{"compound": "PbSnPBi", "space_group": "R3m", "system": "on the lattice of PbSnPSb", "method": "LDA", "density of states N(E) averaged over approximately EF ± 0.2 eV [states/eV per atom]": 0.351, "average electron speed at the Fermi level [10⁵ m/s]": 6.705}
{"compound": "SnGe3", "space_group": "R3m", "system": "+2% biaxial strain in the (11-20) plane, other dimensions held", "method": "LDA", "density of states N(E) averaged over approximately EF ± 0.2 eV [states/eV per atom]": 0.086}
{"compound": "rock-salt HfC", "method": "optB86b-vdW", "density of states N(E) averaged over approximately EF ± 0.2 eV [states/eV per atom]": 0.140}
{"compound": "RhCu2", "space_group": "I4/mmm", "system": "on the lattice of CoCu2", "method": "GGA-PBE", "density of states N(E) averaged over approximately EF ± 0.2 eV [states/eV per atom]": 0.873, "average electron speed at the Fermi level [10⁵ m/s]": 3.691}
{"compound": "PbGa", "space_group": "Pm-3m", "method": "SCAN", "density of states N(E) averaged over approximately EF ± 0.2 eV [states/eV per atom]": 0.444, "average electron speed at the Fermi level [10⁵ m/s]": 14.40}
{"compound": "CaSnSe2Te", "system": "sheet", "method": "optB86b-vdW", "density of states N(E) averaged over approximately EF ± 0.2 eV [states/eV per atom]": 0.878}
{"compound": "SnSi3C2Ge2", "space_group": "P3m1", "method": "rSCAN", "density of states N(E) averaged over approximately EF ± 0.2 eV [states/eV per atom]": 0.095}
{"compound": "MnAu2", "space_group": "I4/mmm", "system": "+3% biaxial strain in the (001) plane", "method": "GGA-PBEsol", "density of states N(E) averaged over approximately EF ± 0.2 eV [states/eV per atom]": 0.345, "average electron speed at the Fermi level [10⁵ m/s]": 7.611, "spin polarization P close to the Fermi level [%]": -7.00, "largest single-site spin moment (m_max) [μB]": 3.739, "E_strained − E_unstrained [meV/atom]": 12.57, "half-trace of the in-plane stress tensor (compression negative) [GPa]": 4.451, "experimental value": "unstrained MnAu2 (tetragonal, I4/mmm): ordered moment = 3.04 μB (for Mn, 290 K)"}